Compound & Space group & System & Theory & Remark & Result \\
\hline
amorphous HfO2 with 6.7 OH per nm² & - & reaction O-[C3H9Si]* + Hf(MeCp)2Me2 → O-Hf(MeCp)2Me* + [C3H9Si]Me (Hf(MeCp)2Me2 = dimethylbis(methylcyclopentadienyl)hafnium) at a full inhibitor layer of (dimethylamino)trimethylsilane (bound by SiMe3(NMe2) + H* → SiC3H9* + C2H7N; 2.5 per nm²), less one molecule per cell,, 1.19 nm² cell, gas at 10 Pa & transition-state theory on rev-vdW-DF2//r2SCAN+rVV10 & not checked against measurements; a higher saddle may lie on the way; an unconfirmed saddle; one patch of a glass that a learned potential made; with estimated vibrations & log10 of the net turnover frequency in s⁻¹ at 150 °C, neglecting competing reactions -33.5; log10 of the net turnover frequency in s⁻¹ at 250 °C, neglecting competing reactions -27.7; log10 of the net turnover frequency in s⁻¹ at 350 °C, neglecting competing reactions -23.7 \\
gas-phase dissociation SeH(NEtMe) → SeH + NEtMe & - & - & ωB97M-V//ωB97X-D3(BJ) & not checked against measurements & energy required to break the bond at T = 0 K 1.95 eV \\
amorphous indium gallium zinc oxide with an atomic ratio of In:Ga:Zn = 1:3:2 & - & O atom (bonded to 1 In, 1 Ga and 2 Zn; 3.46 Å from the defect) at interstitial H (charge -1; as a hydroxyl; nearest metals Zn at 2.5 Å, In at 2.7 Å, Ga at 2.8 Å, In at 2.8 Å and In at 3.0 Å) & r2SCAN & such values missed their lab check; a learned potential made the glass; metals trap two of the electrons, and in HSE06 such forms are almost never as stable as charge +1; includes a lasting rearrangement of the glass & electric quadrupole coupling constant C_Q of the O-17 nucleus 1.78 MHz; quadrupolar asymmetry 0.26 \\
amorphous In2O3 (a-In2O3) & - & O atom (bonded to 3 In; 3.45 Å from the defect) at an O vacancy holding two H (charge +2; as one H on metal and a hydroxyl; the missing O was bonded to 4 In; nearest metals In at 2.1 Å, In at 2.5 Å, In at 2.8 Å, In at 2.9 Å and In at 3.5 Å) & r2SCAN & not checked against measurements; a learned potential made the glass; without the cell's charged background, about 0.2 eV higher per unit of positive charge; with the core hole its sign may differ & initial-state O 1s binding energy relative to the average for oxygen in the defect-free film -0.04 eV; initial-state ΔBE(O 1s) vs. the same atom without the defect -0.04 eV \\
amorphous indium gallium zinc oxide with an atomic ratio of In:Ga:Zn = 1:1:2 & - & In atom (bonded to 5 O and 1 H; to 5 O without the defect; 1.85 Å from the defect) at an O vacancy holding two H (charge 0; as two H on metals; the missing O was bonded to 2 In and 2 Zn; nearest metals Zn at 2.1 Å, Zn at 2.2 Å, In at 2.2 Å, In at 2.5 Å and Zn at 3.5 Å) & r2SCAN & such values missed their lab check, which had only other elements; a learned potential made the glass & indium-115 quadrupolar coupling C_Q -161 MHz; quadrupolar asymmetry 0.38 \\
O2 on the (0001) surface of cobalt & - & - & RPBE//rev-vdW-DF2 & the same calculation in rev-vdW-DF2 missed its lab check; some starts fell apart, so it may be short-lived & energy of adsorption (negative = exothermic) -0.15 eV; E_f (vs. H2O(g), H2(g)) 4.57 eV \\
gas-phase insertion TiCpCl3 + SiCl2 → Ti(SiCl3)CpCl2 & - & - & transition-state theory with Eckart tunneling on PW6B95-D3(BJ)//ωB97X-D3(BJ) & the same calculation in ωB97M-V missed its lab check on rates; overstated, as the saddle lies below the reactants; may be far slower at low pressure & log₁₀[k_∞(100 °C)/(cm³ molec⁻¹ s⁻¹)] -13.5; log₁₀[k_∞(200 °C)/(cm³ molec⁻¹ s⁻¹)] -14.1; log₁₀[k_∞(300 °C)/(cm³ molec⁻¹ s⁻¹)] -14.4; log₁₀[k_∞(400 °C)/(cm³ molec⁻¹ s⁻¹)] -14.7 \\
Ge–O bond cleavage in Ge(OH)3-OGeH3 (a cluster model of GeO2) by HCl in aqueous solution & - & associative reaction path, 1 M etchant as a preformed complex, 3 added explicit waters & r2SCAN-D4/SMD//B3LYP-D4 & this method missed its lab check & Gibbs free energy of association of the separated reactants into the reactant complex at 25 °C 6.8 kJ/mol; G_rel of the Ge–Cl bond-forming, H-transfer transition state TS1 (25 °C, zero at separated reactants) 7.6 kJ/mol; G_rel of the intermediate (adduct, 25 °C, separated reactants as reference) 12.2 kJ/mol; ΔG(isolated reactants → transition state 2) for cleavage of the Ge–O bond at 25 °C 31.5 kJ/mol; relative free energy of the product complex (PC) at 25 °C, with the sum of the isolated reactants set to zero 19.8 kJ/mol \\
POF → PO + F (gas phase) & - & - & PBE0-D3(BJ)//ωB97X-D3(BJ) & not checked against measurements & energy required to break the bond at T = 0 K 5.48 eV \\
gaseous HfBr2 & - & name: hafnium dibromide & CCSD(T)//ωB97X-D3(BJ) & not checked against measurements & vertical ionization potential 8.00 eV; adiabatic ionisation energy 7.50 eV; vertical electron affinity EA_v 1.34 eV; adiabatic electron affinity EA_ad 1.44 eV; vertical detachment energy (VDE) of the anion 1.54 eV \\
gas-phase reaction Mg(dmap)2 → Mg(dmap) + dmap & - & dmap: 1-dimethylamino-2-propoxo & PBE0-D3(BJ) & - & r(Mg-O), leaving ligand, reactant geometry 1.879 Å; r(Mg-N), leaving ligand, reactant geometry 2.173 Å; Wiberg-Mayer bond order to the leaving group (total) 0.35; q_Bader(leaving ligand) in the reactant -0.86 e; vertical electronic dissociation energy (unrelaxed fragments) 508 kJ/mol \\
oxidation of the Si–C bond in low-k OSG (modeled as a SiF3-CH3 cluster) by H2SO5 in water & - & 3 further explicit waters, etchant at 1 mol/L, its parts already together, an alternative to the lowest path found, one-step oxidation & ωB97M-V/SMD//B3LYP-D4 & this method missed its lab check; probably too high, as this functional overestimates saddles with a long O-O bond & Gibbs free energy barrier at 25 °C (largest rise from the reactants or any preceding minimum) 170.3 kJ/mol \\
Hg3 Tl1 & No. 221 & after r2SCAN structural relaxation & r2SCAN & - & ρλ at constant λ 14.3 ×10⁻¹⁶ Ω m² \\
an isolated pair of neutral Cr and Kr atoms & - & lowest electronic state found, spin-unrestricted & scalar-relativistic PBE0 & unlike r2SCAN's & 2M_S at R = 0.25 Å 0.00; 2M_S at R = 1.8 Å 4 \\
gaseous IrO2F2 & - & name: difluorodioxoiridium & ωB97X-D3(BJ) & - & zero-point vibrational energy 0.260 eV; lowest harmonic frequency 49 cm-1; max. harmonic vib. freq. 1047 cm-1 \\
bond scission of adsorbed BCl2 that gives BCl* and Cl* on iridium (111) & - & - & RPBE//rev-vdW-DF2 & not checked against measurements & ΔE of reaction with adsorbates at infinite separation -0.69 eV \\
C & No. 227 & substitutional Mg dopant (Mg_C), charge +1, spin 3/2, about Td symmetry, nucleus: C with 4 C at 1.54 to 1.55 Å, 2.54 Å from the atom with the most spin, mean of 12 alike & HSE06 & - & A_iso(¹³C) 2.33 MHz; dipolar part of the ¹³C hyperfine interaction, (A∥ − A_iso)/2 -0.39 MHz; net spin within the atom's Voronoi cell 0.011 electrons; s-orbital spin population in the atom's PAW sphere 0.001 electrons; atomic p spin population ρ_p (PAW sphere) 0.008 electrons \\
ordered Hf0.5Zr0.5O2 & No. 65 & C at an interstitial site (C_i), Δμ_i = 0 for all elements, relative to the elemental phases & rev-vdW-DF2 with HSE06 band edges & a lower state may be missing; not checked against measurements & defect formation energy at mid-gap 3.77 eV; favored charge state for the Fermi level at the gap center 4 e \\
Al1 Ru1 & No. 221 & off-center H on Ru's site & r2SCAN + defect scattering theory & not checked against measurements & specific residual resistivity (dilute limit) 7.08 μΩ cm per at.% \\
Al2O3 & R-3c & corundum-type structure, in shear on (01-12) along [01-1-1], other stresses relaxed & RPBE & not checked against measurements & engineering shear strain at peak shear stress 24.5 % \\
the gas-phase reaction GaH3(NMe3) → GaH3 + NMe3 & - & - & ωB97M(2)//PBE0-D3(BJ) & this method missed its lab check & bond-breaking enthalpy at 298 K 110.3 kJ/mol \\
MoSi2 & I4/mmm & (102) surface, outer planes as cut: Mo/Si/Si/Mo at depths of 0.0/0.4/0.8/1.2 Å, axes: 3.2 × 3.2 × 7.9 Å & rev-vdW-DF2 & not checked against measurements & specific surface energy (at mid-range chemical potentials) 3.11 J/m²; specific surface energy (Si-poor limit) 2.98 J/m²; specific surface energy (Si-rich limit) 3.24 J/m² \\
amorphous InGaZnO4 (a-InGaZnO4) & - & O atom (bonded to 1 In, 1 Ga and 1 Zn; 2.82 Å from the defect) at interstitial H (charge -1; as a hydroxyl; nearest metals Zn at 2.4 Å, Ga at 2.5 Å, Ga at 2.5 Å, In at 2.7 Å and Zn at 3.2 Å) & LAK on r2SCAN geometries & such values missed their lab check; a learned potential made the glass; metals trap two of the electrons, and in HSE06 such forms are almost never as stable as charge +1; includes a lasting rearrangement of the glass & electric quadrupole coupling constant C_Q of the O-17 nucleus 4.87 MHz \\
the reaction HF* → F* + H* on Ru(0001) precovered with 9.8 F per nm² & - & 1.02 nm² cell & r2SCAN+rVV10//rev-vdW-DF2 & the same calculation in rev-vdW-DF2 missed its lab check on clean surfaces' barriers; the barrier may be too high, as the path starts above the reactants' lowest state; the layer rearranges into a higher form than its reference, and a lower one may exist; it binds differently on the clean surface & transition-state destabilization relative to the clean surface, both energies referenced to the gas (positive = less stable) 0.79 eV \\
CH3N(C)CH2 on the (111) surface of rhodium & - & - & r2SCAN+rVV10//rev-vdW-DF2 & the same calculation in rev-vdW-DF2 missed its lab check; the slab's lower magnetic state isn't used & energy of formation from CH4(g), NH3(g) and H2(g) 3.06 eV \\
otherwise H-covered Si(001)-2×1 & - & band of the symmetric Si-H stretch of SiH3 bonded to Si (one mode per cell) at the reacting site after the step Si2H6(g) → SiH3* + SiH3* (at the two atoms of one dimer (bare Si and bare Ge)), 2.4 nm² cell & PBEsol & not checked against measurements; the product may have lower forms & IR intensity per cell from the dynamic dipole normal to the surface 16 km/mol \\
bond scission in a free MoCl(CO)3 molecule to form MoCl(CO)2 and CO & - & - & CCSD(T)//ωB97X-D3(BJ) & not checked against measurements; a ground state's spin is unsure & energy required to break the bond at T = 0 K 1.85 eV \\
MoCl5 on the (321) surface of molybdenum & - & - & rev-vdW-DF2 & this method missed its lab check on binding energies; some starts fell apart, so it may be short-lived & harmonic Gibbs free energy of adsorption at 10 Pa and 200 °C -5.58 eV; harmonic Gibbs free energy of adsorption at 10 Pa and 300 °C -5.29 eV; harmonic Gibbs free energy of adsorption at 10 Pa and 400 °C -5.01 eV \\
non-crystalline Si3N4 with 4.3 surface NH2 and 4.3 surface NH per square nanometer & - & reaction Mo(CO)6 → MoC6O6(NH2)* (in which the surface's Si-N bond parts, with what it took from the surface in brackets) at a full inhibitor layer of acetic acid (bound by AcOH + NH2* → C2H3O2* + NH3; 4.3 per nm²), less one molecule per cell,, cell footprint 1.16 nm² & r2SCAN+rVV10 & not checked against measurements; its edge-sharing tetrahedra may be unusually reactive; one patch of a glass that a learned potential made; the slab has a lower form & ΔE‡ relative to the separated reactants 0.94 eV; surface reaction barrier starting from the adsorbed state 1.57 eV; inhibitor-induced shift in transition-state energy (inhibited minus uninhibited surface, each at its best site) -0.05 eV; energy of the adsorbed products relative to the separated reactants -0.73 eV \\
clean (10-10)-oriented GaN surface & - & surface N atom (bonded to 3 Ga, and to Si of the adsorbate; 0.2 Å above the adsorbate-free surface's top heavy atom) beside reacted SiMe3Cl (split into C2H6ClSi (on Ga and N) and CH3 (on Ga)), areal coverage of 1.01 per square nanometer & PBEsol ΔSCF on r2SCAN+rVV10 geometries & its lab check passed, but had no case like this; other products may be lower & N 1s core ionization energy (relative to the vacuum level of the surface with no adsorbate, calibrated using one experimental peak) 402.67 eV; N 1s BE shift from the substrate signal 0.59 eV \\
V_O complex with 2 N replacing 2 neighboring O, near the a-Al2O3/a-InGaZnO4 interface & - & 0.7 Å from interface 2 on the amorphous InGaZnO4 side & HISS & one site in one model; the glass itself may hold the carrier; the defect moves or rebonds away from this site; includes a wider rearrangement of the stack; an unsure charge correction; the same calculation in HSE06 missed its lab check & (+4/+1) charge transition level above the a-InGaZnO4 VBM 2.77 eV; (+4/0) charge transition level above the a-InGaZnO4 VBM 2.72 eV \\
V_O in TiN(001)/a-Ta2O5/TiN(001) with 5.2×10¹⁴ cm⁻² extra O & - & in a-Ta2O5, 4.2 Å from the outermost atomic plane of the electrode at interface 2, coordinated by 2 Ta, 8.6×10¹³ cm⁻² & LAK & one site in one model; only metastable here; only its sign was checked against measurements & change in n-type Schottky barrier height, ΔSBH_n (positive with rising EWF) 0.02 eV \\